Calculated properties

## YVSe4 (space group P-1, No. 2)
HSE results
calculated monolayer bandgap Eg: 1.86 eV

## Ge2VBr6 (space group C2/m)
HSE results
calculated monolayer bandgap Eg: 2.91 eV

## ruthenium ditelluride (space group C2/m, No. 12)
r2SCAN+rVV10 results
calculated monolayer bandgap Eg: 0.81 eV
calculated monolayer direct band gap: 0.97 eV
calculated energy gap of an isolated layer including spin–orbit effects: 0.76 eV

## GeAs2Se4 (space group R-3m, No. 166)
r2SCAN+rVV10 results
calculated monolayer bandgap Eg: 0.83 eV
calculated monolayer direct band gap: 0.89 eV

## platinum disulfide (space group P2_1/c, No. 14)
HSE results
calculated monolayer bandgap Eg: 3.03 eV

## C17H13CuN3O6 (space group C2)
r2SCAN+rVV10 results
calculated monolayer bandgap Eg: 1.42 eV
calculated monolayer minimum same-spin direct bandgap: 1.42 eV

## C3HF6KO4S2 (space group C2/c, No. 15)
HSE results
calculated monolayer bandgap Eg: 6.66 eV

## PdPtSe4 (space group C2/m, No. 12)
HSE results
calculated monolayer bandgap Eg: 1.16 eV